{"formula": "gas-phase ligand exchange via proton transfer InF3 + (CH3)3CNH2 → In((CH3)3CNH)F2 + HF", "xc": "collision-limit rate theory on PBE0-D3(BJ)//ωB97X-D3(BJ)", "remark": "the same calculation in ωB97M-V missed its lab check on rates; no saddle was found, and the real rate may be far lower; the pair may be trapped as a complex", "common logarithm of an upper bound on the second-order rate coefficient in cm³ molecule⁻¹ s⁻¹ at 100 °C in the infinite-pressure limit": -12.1, "common logarithm of an upper bound on the second-order rate coefficient in cm³ molecule⁻¹ s⁻¹ at 200 °C in the infinite-pressure limit": -11.8, "common logarithm of an upper bound on the second-order rate coefficient in cm³ molecule⁻¹ s⁻¹ at 300 °C in the infinite-pressure limit": -11.5, "common logarithm of an upper bound on the second-order rate coefficient in cm³ molecule⁻¹ s⁻¹ at 400 °C in the infinite-pressure limit": -11.3}
{"formula": "ligand exchange Hf(N(CH3)2)4 + Al(CH3)3 → Hf(N(CH3)2)3(CH3) + Al(N(CH3)2)(CH3)2 in the gas phase", "xc": "collision-limit rate theory on ωB97M-V//ωB97X-D3(BJ)", "remark": "not checked against measurements; no saddle was found, and the real rate may be far lower; one step's saddle wasn't found in DFT; the pair may be trapped as a complex", "common logarithm of an upper bound on the second-order rate coefficient in cm³ molecule⁻¹ s⁻¹ at 100 °C in the infinite-pressure limit": -10.3, "common logarithm of an upper bound on the second-order rate coefficient in cm³ molecule⁻¹ s⁻¹ at 200 °C in the infinite-pressure limit": -10.1, "common logarithm of an upper bound on the second-order rate coefficient in cm³ molecule⁻¹ s⁻¹ at 300 °C in the infinite-pressure limit": -9.9, "common logarithm of an upper bound on the second-order rate coefficient in cm³ molecule⁻¹ s⁻¹ at 400 °C in the infinite-pressure limit": -9.8}
{"formula": "protonolysis reaction Ti(CH3O)3Br(g) + CH3OH(g) → Ti(CH3O)4(g) + HBr(g)", "xc": "collision-limit rate theory on ωB97M-V//ωB97X-D3(BJ)", "remark": "this method missed its lab check on rates; no saddle was found, and the real rate may be far lower; a second search found a slower path, over a saddle", "common logarithm of an upper bound on the second-order rate coefficient in cm³ molecule⁻¹ s⁻¹ at 100 °C in the infinite-pressure limit": -14.8, "common logarithm of an upper bound on the second-order rate coefficient in cm³ molecule⁻¹ s⁻¹ at 200 °C in the infinite-pressure limit": -13.8, "common logarithm of an upper bound on the second-order rate coefficient in cm³ molecule⁻¹ s⁻¹ at 300 °C in the infinite-pressure limit": -13.2, "common logarithm of an upper bound on the second-order rate coefficient in cm³ molecule⁻¹ s⁻¹ at 400 °C in the infinite-pressure limit": -12.7}
{"formula": "gas-phase oxidative-addition reaction [Rh(acac)(CO)] + HBr → [RhH(acac)Br(CO)]", "case": "acac: acetylacetonate", "xc": "collision theory for hard spheres 5 Å across", "remark": "not checked against measurements; no saddle was found, and the real rate may be far lower; may be far slower at low pressure", "common logarithm of an upper bound on the second-order rate coefficient in cm³ molecule⁻¹ s⁻¹ at 100 °C in the infinite-pressure limit": -9.5, "common logarithm of an upper bound on the second-order rate coefficient in cm³ molecule⁻¹ s⁻¹ at 200 °C in the infinite-pressure limit": -9.5, "common logarithm of an upper bound on the second-order rate coefficient in cm³ molecule⁻¹ s⁻¹ at 300 °C in the infinite-pressure limit": -9.5, "common logarithm of an upper bound on the second-order rate coefficient in cm³ molecule⁻¹ s⁻¹ at 400 °C in the infinite-pressure limit": -9.4}
{"formula": "gas-phase protolysis Rh(acac)(cod) + CH3CH(CH3)OH → Rh(CH3CH(CH3)O)(cod) + Hacac", "case": "Hacac: acetylacetone (enol), acac: acetylacetonate, cod: 1,5-cyclooctadiene", "xc": "collision-limit rate theory on PW6B95-D3(BJ)//ωB97X-D3(BJ)", "remark": "the same calculation in ωB97M-V missed its lab check on rates; no saddle was found, and the real rate may be far lower", "common logarithm of an upper bound on the second-order rate coefficient in cm³ molecule⁻¹ s⁻¹ at 100 °C in the infinite-pressure limit": -26.2, "common logarithm of an upper bound on the second-order rate coefficient in cm³ molecule⁻¹ s⁻¹ at 200 °C in the infinite-pressure limit": -22.6, "common logarithm of an upper bound on the second-order rate coefficient in cm³ molecule⁻¹ s⁻¹ at 300 °C in the infinite-pressure limit": -20.2, "common logarithm of an upper bound on the second-order rate coefficient in cm³ molecule⁻¹ s⁻¹ at 400 °C in the infinite-pressure limit": -18.5}
{"formula": "vapor-phase ligand metathesis of CoCl2 with AlH(CH3)2 giving CoHCl and Al(CH3)2Cl", "xc": "collision-limit rate theory on ωB97M-V//ωB97X-D3(BJ)", "remark": "not checked against measurements; no saddle was found, and the real rate may be far lower; one step's saddle wasn't found in DFT; the pair may be trapped as a complex", "common logarithm of an upper bound on the second-order rate coefficient in cm³ molecule⁻¹ s⁻¹ at 100 °C in the infinite-pressure limit": -9.5, "common logarithm of an upper bound on the second-order rate coefficient in cm³ molecule⁻¹ s⁻¹ at 200 °C in the infinite-pressure limit": -9.4, "common logarithm of an upper bound on the second-order rate coefficient in cm³ molecule⁻¹ s⁻¹ at 300 °C in the infinite-pressure limit": -9.4, "common logarithm of an upper bound on the second-order rate coefficient in cm³ molecule⁻¹ s⁻¹ at 400 °C in the infinite-pressure limit": -9.3}
{"formula": "gas-phase ligand exchange via proton transfer YCl3 + HN(CH3)2 → Y(N(CH3)2)Cl2 + HCl", "xc": "collision-limit rate theory on ωB97M-V//ωB97X-D3(BJ)", "remark": "this method missed its lab check on rates; no saddle was found, and the real rate may be far lower; the pair may be trapped as a complex", "common logarithm of an upper bound on the second-order rate coefficient in cm³ molecule⁻¹ s⁻¹ at 100 °C in the infinite-pressure limit": -25.3, "common logarithm of an upper bound on the second-order rate coefficient in cm³ molecule⁻¹ s⁻¹ at 200 °C in the infinite-pressure limit": -22.1, "common logarithm of an upper bound on the second-order rate coefficient in cm³ molecule⁻¹ s⁻¹ at 300 °C in the infinite-pressure limit": -20.0, "common logarithm of an upper bound on the second-order rate coefficient in cm³ molecule⁻¹ s⁻¹ at 400 °C in the infinite-pressure limit": -18.5}
{"formula": "the gas-phase ligand exchange Co(tmeda)Cl2 + SiH3N(CH3)2 → Co(N(CH3)2)(tmeda)Cl + SiH3Cl", "case": "tmeda: tetramethylethylenediamine", "xc": "collision-limit rate theory on PBE0-D3(BJ)//ωB97X-D3(BJ)", "remark": "not checked against measurements; no saddle was found, and the real rate may be far lower", "common logarithm of an upper bound on the second-order rate coefficient in cm³ molecule⁻¹ s⁻¹ at 100 °C in the infinite-pressure limit": -23.0, "common logarithm of an upper bound on the second-order rate coefficient in cm³ molecule⁻¹ s⁻¹ at 200 °C in the infinite-pressure limit": -20.3, "common logarithm of an upper bound on the second-order rate coefficient in cm³ molecule⁻¹ s⁻¹ at 300 °C in the infinite-pressure limit": -18.5, "common logarithm of an upper bound on the second-order rate coefficient in cm³ molecule⁻¹ s⁻¹ at 400 °C in the infinite-pressure limit": -17.3}